Compound; Method; Remark; Result
SnO, doped with 10^17.5 cm⁻³ Na, grown at 450 °C with anion share 1; VASP (PBEsol); -; "log10 p (cm^-3) 19.35; chemical potential excess over saturation -0.212 eV"
WSe2, doped with 10^17.1 cm⁻³ Ta, grown at 600 °C with anion share 0.3 and 10^−3.5 bar of hydrogen, annealed at 425 °C; our DFT code (r²SCAN); -; "log10 p (cm^-3) 16.99; chemical potential excess over saturation -1.11 eV"
4H-SiC, doped with 10^20.24 cm⁻³ Al, grown at 1700 °C with anion share 1 and 10^−1 bar of hydrogen, annealed at 1200 °C; our DFT code (r²SCAN); hydrogen from H2 or its compound with the anion, whichever gives it the lower chemical potential; "log10 p (cm^-3) 19.87; log10(compensating charge concentration [cm^-3]) 15.79; chemical potential excess over saturation 0.0556 eV"
1200 °C-grown Si with 10^19.7/cm³ Ga doping and 10^19.3/cm³ P co-doping; VASP (PBEsol with hybrid band edges); -; "log10 p (cm^-3) 19.48; log₁₀ solid solubility (cm⁻³) 20.10; chemical potential excess over saturation -0.250 eV"
GaP containing 10^17 Zn atoms/cm³, grown at 900 °C and anion richness 0.6 (0 = anion-poor, 1 = anion-rich); VASP (PBEsol with hybrid band edges); -; "log10 p (cm^-3) 16.97; EA − EV 0.0451 eV; log10(compensating charge concentration [cm^-3]) 14.15; chemical potential excess over saturation -1.10 eV"
GaAs grown in a hydrogen ambient (10^−0.5 bar, 500 °C, anion share 0.5) with Be at a doping level of 10^18.35 cm⁻³ and given a post-growth anneal at 500 °C; our DFT code (r²SCAN); -; "log10 p (cm^-3) 18.35; EA − EV 0.0202 eV; log₁₀ solid solubility (cm⁻³) 20.22; chemical potential excess over saturation -0.633 eV"
ZnTe, doped with 10^18.9 cm⁻³ P and 10^17.5 cm⁻³ S, grown at 900 °C with anion share 0.5; HSE (33% exact exchange) defect energies in mass action; -; "log10 p (cm^-3) 18.90; log10(compensating charge concentration [cm^-3]) 14.93; chemical potential excess over saturation -0.0783 eV"
GaP containing 10^17 Cd atoms/cm³, grown at 900 °C and anion richness 0 (0 = anion-poor, 1 = anion-rich); our DFT code (r²SCAN); -; "log10 p (cm^-3) 16.96; EA − EV 0.0561 eV; log₁₀ solid solubility (cm⁻³) 17.84; chemical potential excess over saturation -0.266 eV"
InP containing 10^17.1 Zn atoms/cm³, grown at 620 °C and anion richness 1 (0 = anion-poor, 1 = anion-rich); our DFT code (r²SCAN); -; "log10 p (cm^-3) 17.08; EA − EV 0.0331 eV; log10(compensating charge concentration [cm^-3]) 12.89; log₁₀ solid solubility (cm⁻³) 17.94; chemical potential excess over saturation -0.236 eV"
700 °C-grown ZnTe + 10% CdTe alloy (anion share 0.1, P dopant at 10^17.9 atoms/cm³); VASP (PBEsol with hybrid band edges); -; "log10 p (cm^-3) 17.77; log10(compensating charge concentration [cm^-3]) 15.93; chemical potential excess over saturation -0.306 eV"
WS2 grown in a hydrogen ambient (10^−1.5 bar, 1100 °C, anion share 0.8) with Nb at a doping level of 10^20.5 cm⁻³ and given a post-growth anneal at 475 °C; VASP (PBEsol); hydrogen from H2 or its compound with the anion, whichever gives it the lower chemical potential; "log10 p (cm^-3) 20.50; EA − EV 0.110 eV; log₁₀ solid solubility (cm⁻³) 20.93; chemical potential excess over saturation -0.327 eV"
GaSe grown in a hydrogen ambient (10^0 bar, 500 °C, anion share 1) with P at a doping level of 10^20.5 cm⁻³ and given a post-growth anneal at 500 °C; VASP (PBEsol with hybrid band edges); -; "log10 p (cm^-3) 18.98; log10(compensating charge concentration [cm^-3]) 16; chemical potential excess over saturation 0.433 eV"
SnSe, doped with 10^20.37 cm⁻³ Li, grown at 670 °C with anion share 1; VASP (PBEsol with hybrid band edges); -; "log10 p (cm^-3) 20.35; EA − EV 0.00087 eV; log10(compensating charge concentration [cm^-3]) 18.46; chemical potential excess over saturation 0.0835 eV"
germanium containing 10^20.21 gallium atoms per cm³ and grown at 800 °C; our DFT code (r²SCAN); -; log10 p (cm^-3) 20.21
carbon-doped GaAs with a dopant concentration of 10^16.4 cm⁻³, annealed at 400 °C after growth at 600 °C, an anion share of 0.2 and a hydrogen pressure of 10^−1 bar; VASP (PBEsol); -; "log10 p (cm^-3) 16.61; log₁₀ solid solubility (cm⁻³) 12.30; chemical potential excess over saturation 0.711 eV"
MoS2 containing 10^20.7 Nb atoms/cm³, grown at 1100 °C and anion richness 0.8 (0 = anion-poor, 1 = anion-rich); our DFT code (r²SCAN); -; "log10 p (cm^-3) 20.70; EA − EV 0.0980 eV; log₁₀ solid solubility (cm⁻³) 20.88; chemical potential excess over saturation -0.139 eV"
700 °C-grown InAs + 47% GaAs alloy (anion share 0.8, Zn dopant at 10^18.6 atoms/cm³); VASP (PBEsol); -; "log10 p (cm^-3) 18.65; EA − EV 0.0181 eV; log₁₀ solid solubility (cm⁻³) 20.59; chemical potential excess over saturation -0.779 eV"
BP grown in a hydrogen ambient (10^−1 bar, 1100 °C, anion share 0.5) with Be at a doping level of 10^19.6 cm⁻³ and given a post-growth anneal at 700 °C; HSE (25% exact exchange, 33% in cubic BN) defect energies in mass action; -; "log10 p (cm^-3) 19.60; log₁₀ solid solubility (cm⁻³) 18.77; chemical potential excess over saturation 0.467 eV"
boron-doped silicon with a dopant concentration of 10^18.8 cm⁻³, grown at 1200 °C under a hydrogen partial pressure of 10^0 bar; HSE (25% exact exchange in Si, 33% in Ge) defect energies with mass action; -; "log10 p (cm^-3) 18.80; chemical potential excess over saturation -0.353 eV"
ZnSe containing 10^16.89 Li atoms/cm³, grown at 1000 °C and anion richness 0.31 (0 = anion-poor, 1 = anion-rich); VASP (PBEsol); -; "log10 p (cm^-3) 16.75; EA − EV 0.0820 eV; log₁₀ solid solubility (cm⁻³) 20.82; chemical potential excess over saturation -0.954 eV"
silicon containing 10^20.12 gallium atoms per cm³ and grown at 800 °C; VASP (PBEsol with hybrid band edges); -; "log10 p (cm^-3) 20.12; EA − EV 0.0431 eV; log₁₀ solid solubility (cm⁻³) 19.21; chemical potential excess over saturation 0.401 eV"
(Mg, Te) co-doped GaP–45% GaAs (10^18.8 cm⁻³ Mg, 10^18.2 cm⁻³ Te) annealed at 500 °C after growth at 1000 °C in 10^−2 bar of hydrogen at anion share 0.78; our DFT code (r²SCAN); -; "log10 p (cm^-3) 18.67; log₁₀ solid solubility (cm⁻³) 19.50; chemical potential excess over saturation -0.0765 eV"
magnesium-doped InP containing 20 mol% AlP, with a dopant concentration of 10^18.3 cm⁻³, after growth in 10^−1 bar of hydrogen at 720 °C and anion share 0.9 followed by annealing at 550 °C; our DFT code (r²SCAN); -; "log10 p (cm^-3) 18.17; EA − EV 0.0446 eV; log10(compensating charge concentration [cm^-3]) 14.39; log₁₀ solid solubility (cm⁻³) 17.86; chemical potential excess over saturation 0.150 eV"
lithium-doped CuI (10^15.1 cm⁻³) codoped with cadmium (10^15 cm⁻³) and grown at T = 285 °C with anion share 1; VASP (PBEsol with hybrid band edges); -; "log10 p (cm^-3) 19.30; EA − EV 0.150 eV; log10(compensating charge concentration [cm^-3]) 17.23; log₁₀ solid solubility (cm⁻³) 21.34; chemical potential excess over saturation -0.529 eV"